DFT results

Antimony replacing ruthenium at the intrinsic stacking fault on the (111) plane in Ru (ruthenium) (space group Fm-3m) was studied in r2SCAN (VASP) (remark: this method missed its lab check; the reference site may not be converged), where its change in fault energy per 1% of sites, estimated for a dilute random solid solution equals 39.0 mJ/m².

aqueous [Pb(C2H4O7P2)(H2O)]²⁻ (pyramidal, with the ion at the apex, singlet, ligand bound by 3 phosphoryl O, protonated at alcohol O; ligand, in any protonation state: 1-hydroxyethane-1,1-diphosphonate) was studied in ωB97M-V/SMD//B3LYP-D4 with 12 explicit outer waters, where its summed IAO partial charge of the outer waters equals -0.67 e.

Within r2SCAN-D4/SMD//B3LYP-D4, the GeH2(SiH3)-SiH3 + HO2⁻ reaction in aqueous solution (Ge–Si bond oxidation, SiGe cluster model) (6 further explicit waters, etchant at 1 mol/L, multistep oxidation) (remark: this method missed its lab check; ωB97M-V's barriers for Ge and SiGe are far above those from measured etch rates) is found to have an effective activation Gibbs energy at 25 °C (maximum rise above the lowest preceding minimum, reactants included) of 34.8 kJ mol⁻¹ and a base-10 logarithm of the per-bond Eyring rate in s⁻¹ at 25 °C and an etchant concentration of 1 mol L⁻¹ of 6.7.

Within ωB97X-D3(BJ), gaseous CF2CFCF2⁺ (singlet, cation of: pentafluoroallyl radical) is found to have a shortest C–F bond length of 1.262 Å, a largest bond distance r(C–F) of 1.318 Å and a carbon-carbon bond distance of 1.388 Å.

Within transition-state theory on rev-vdW-DF2//r2SCAN+rVV10, the reaction GaH(g) + NH2* → NH(GaH2)* (insertion in a surface bond) at a surface In atom on (0001) surface of InN, hydrogen-terminated away from the reaction site (H on three top atoms in four, a neighbouring In bears H, 1.30 nm² cell) (remark: not checked against measurements; a lower path may exist; the surface rearranged as it relaxed) is found to have a log10 of the rate constant in s⁻¹ from the adsorbed state at 400 °C of -4.3, a log10 of the rate constant in s⁻¹ from the adsorbed state at 550 °C of -1.1 and a log10 of the rate constant in s⁻¹ from the adsorbed state at 700 °C of 1.2.

the gas-phase reaction Al(NHtBu)3 → Al(NH2)(NHtBu)2 + Me2C=CH2 was studied in r2SCAN-D4//PBE0-D3(BJ) (remark: not checked against measurements), where its one-step activation enthalpy at 298 K equals 265.0 kJ mol⁻¹.

the fragmentation of an isolated GaCl2(AsH3) molecule into GaCl2⁻ and AsH3 upon electron attachment was studied in CCSD(T)//ωB97X-D3(BJ) (remark: not checked against measurements), where its 0 K thermochemical limit for the reaction equals -2.77 eV.

Within DLPNO-CCSD(T)/CBS//B3LYP-D4 plus ωB97M-V/SMD solvation, the aqueous-phase reaction of the [B(OH)2F-F]⁻ anion with water to break the B-F bond (3 further explicit waters, in pure water, dissociative path) (remark: this method missed its lab check) is found to have an effective activation Gibbs energy at 25 °C (maximum rise above the lowest preceding minimum, reactants included) of 64.4 kJ mol⁻¹ and a log10 k (Eyring, per bond, k in s⁻¹, 25 °C, pure water) of 1.5.

Ge-doped tetragonal Hf0.5Zr0.5O2 (P42/nmc) with 6.25% of the cation sites substituted (stress-free, one quasi-random Hf15Zr15Ge2O64 cell) was studied in r2SCAN+rVV10 (remark: not checked against measurements), where its shortest pseudocubic lattice parameter equals 5.054 Å, its intermediate pseudocubic lattice parameter equals 5.055 Å and its pseudocubic long-axis length equals 5.199 Å.

the first transition state in the aqueous cleavage of the Ge-H bond of GeH(SiH3)F-H (a cluster model of SiGe) by F⁻ (3 further explicit waters, etchant at 1 mol/L, associative path; at this point: Ge-O forms and 2 H transfers) was studied in B3LYP-D4/C-PCM, where its length of the Ge–H bond to the leaving group equals 1.539 Å, its absolute value of the imaginary frequency equals 660 cm^-1, its Ge···O distance for the bond being formed equals 2.105 Å and its forming bond–leaving group bond angle equals 90 deg.

Off-center substitutional H at the Al site in Al3Ni2 (space group P-3m1) (the 2d Al site) was studied in PBEsol + defect scattering theory (remark: not checked against measurements), where its orientationally averaged specific residual resistivity (dilute limit) equals 9.38 μΩ cm per at.%.

Within r2SCAN+rVV10, t-phase (P42/nmc) HfO2 with Si dopants on 6.25% of cation sites filling adjacent cation planes in turn, planes normal to c in the polar phase (stress-free, Hf30Si2O64 cell) (remark: the tetragonal cell is distorted, and is tetragonal only on average; the cell is held, and may deform if free) is found to have a mean Born charge of silicon of 3.84 e, a mean Born charge of hafnium of 5.22 e and a mean Born charge of oxygen of -2.57 e.

Within HSE06 on r2SCAN geometries, heavily doped InGaZnO4 (R3m) in which 1.4×10²¹ thallium atoms per cm³ replace 11.1% of the gallium atoms (crystal with Ga and Zn in separate layers, periodic array of neutral dopants, at the undoped r2SCAN lattice, no spin-orbit coupling) (remark: not checked against measurements) is found to have an E_V(doped) − E_V(undoped) with the host cores aligned of 0.027 eV, a band-unfolding weight of the VBM state of 95 %, a Tl character at the top of the valence band of 0.2 %, a host-core-aligned shift of the conduction band minimum (CBM) with doping of -0.172 eV, a Bloch spectral weight of the CB edge of 97 % and a projection of the CBM state onto Tl of 8.7 %.

NiP3W2 (space group C2/m) (r2SCAN structure, axes b < c < a) was studied in HSE06 + Boltzmann transport with a constant relaxation time (remark: the same calculation in r2SCAN missed its lab check on Hall coefficients for a constant mean free path), where its directional mean of the ordinary Hall coefficient for ω_cτ ≪ 1 at 295 K (R_H < 0 for electrons) equals 3.61 ×10⁻¹⁰ m³/C.

gaseous Co2(CO)8 (name: dicobalt octacarbonyl) was studied in ωB97M-V//ωB97X-D3(BJ) (remark: the double hybrid and the other functionals disagree), where its vertical IE equals 7.61 eV.

Within rev-vdW-DF2, antimony incorporated at one Si lattice site 0.5 Å beneath the Si-terminated (112) surface of MoSi2 (tetragonal) (remark: this method missed its lab check on pure metals) is found to have an E_subst for Sb replacing Si, with μ(Sb) = E(SbH3, gas) − (3/2)E(H2, gas) and μ(Si) = E(solid Si) per atom of -1.54 eV and an energy change on moving the impurity to this site from an equivalent site 4.4 Å below the surface of -1.82 eV.